Calculated properties

clean (100) surface of TiN, reaction C4H7O* + H2O → butanal + OH* at a full inhibitor layer of butanal (bound by butanal → C4H7O* + ½ H2; 5.6 per nm²), 1.78 nm² supercell, gas pressure 10 Pa
functional: transition-state theory on r2SCAN+rVV10
remark: this method missed its lab check on layers' densities and losses; includes a rearrangement of the surface
activation energy for reaction out of the adsorbed state from the Arrhenius equation at 250 °C: 0.61 eV
log10 of the prefactor of the reaction from the adsorbed state in s⁻¹ at 250 °C: 13.8
log10 k_fwd (k_fwd in s⁻¹, adsorbed reactant) at 250 °C: 7.9

amorphous HfO₂ with 6.7×10¹⁴ OH/cm², reaction O-[C4H12NSi]* + HfCp(OMe)3 → O-Hf(C5H5)(OMe)2* + [C4H12NSi]OMe (HfCp(OMe)3 = (cyclopentadienyl)trimethoxohafnium) at a full inhibitor layer of bis(dimethylamino)dimethylsilane (bound by SiMe2(NMe2)2 + H* → SiC4H12N* + C2H7N; 1.7 per nm²), 1.19 nm² supercell, gas pressure 10 Pa
functional: transition-state theory on HSE06-D3(BJ)//r2SCAN+rVV10
remark: not checked against measurements; a higher saddle may lie on the way; no saddle was found; one patch of a glass that a learned potential made; the products lie above the transition state; with estimated vibrations
log10 of the reactive uptake coefficient at 250 °C: -10.2

amorphous SiO2 with 4.1 OH per nm², MoCl5 adsorbed on a full inhibitor layer of (dimethylamino)dimethyl(3,3,3-trifluoropropyl)silane (bound by SiMe2(C2H4CF3)(NMe2) + H* → SiC5H10F3* + C2H7N; 2.1 per nm²), 1.45 nm² cell
functional: transition-state theory on optB88-vdW//r2SCAN+rVV10
remark: not checked against measurements; one patch of a glass that a learned potential made; the slab has a lower form; with estimated vibrations
kB T² d ln k_des/dT for molecular desorption at 400 °C: 0.66 eV
base-10 logarithm of the rate constant for desorption of the intact molecule in s⁻¹ at 250 °C: 10.1
base-10 logarithm of the rate constant for desorption of the intact molecule in s⁻¹ at 400 °C: 11.6
base-10 logarithm of the rate constant for desorption of the intact molecule in s⁻¹ at 550 °C: 12.5

clean (0001) surface of ruthenium, reaction C3H7O* + H2O → iPrOH + OH* at a full inhibitor layer of isopropanol (bound by iPrOH → C3H7O* + ½ H2; 3.8 per nm²), supercell area of 1.57 nm²
functional: rev-vdW-DF2//r2SCAN+rVV10
remark: r2SCAN+rVV10 missed its lab check on layers' densities and losses; a lower path may exist; a structure isn't fully relaxed; includes a rearrangement of the surface
reaction barrier from the adsorbed state: 0.66 eV

Cu(100) with 0.5 ML Cl in fourfold hollows, c(2×2), reaction RuO4 → RuO3* + O*, 1.01 nm² supercell, gas pressure 10 Pa
functional: transition-state theory on optB88-vdW//r2SCAN+rVV10
remark: r2SCAN+rVV10 missed its lab check on sticking probabilities; a higher saddle may lie on the way; other bonds change too; the saddle may be that of another motion; with estimated vibrations
log10 k_fwd (k_fwd in s⁻¹, adsorbed reactant) at 250 °C: 3.8

clean (110) surface of tungsten, tricarbonyl(cycloheptatriene)molybdenum adsorbed on a full inhibitor layer of butylphosphonic acid (bound by BuPO3H2 → PC4H10O3* + ½ H2; 5.4 per nm²), supercell area of 1.48 nm²
functional: rev-vdW-DF2//r2SCAN+rVV10
remark: not checked against measurements
adsorption energy of the intact molecule, negative when bound: -0.55 eV

clean Ge(100)-p(2×2) with buckled dimers vs. amorphous SiO₂ with 4.1 OH/nm², initial uptake of Ge2H6 with no inhibitor, 10 Pa precursor partial pressure
functional: transition-state theory on HSE06-D3(BJ)//r2SCAN+rVV10 (no better than guessing on published processes)
remark: r2SCAN+rVV10 missed its lab check on sticking probabilities; first steps on ideal surfaces, not a film's selectivity; one patch of a glass that a learned potential made; the slab has a lower form; this approach missed its lab check on selectivity; uptake on bare Ge is rough
Δlog₁₀(uptake rate) at 400 °C (bare Ge minus SiO₂): 11.0
Δlog₁₀(uptake rate) at 500 °C (bare Ge minus SiO₂): 9.6
Δlog₁₀(uptake rate) at 600 °C (bare Ge minus SiO₂): 7.9